## Al<sub>2</sub>SiO<sub>5</sub> in Cmcm
DFT (PBEsol) results
total energy with respect to the P-1 structure: 79.07 meV atom⁻¹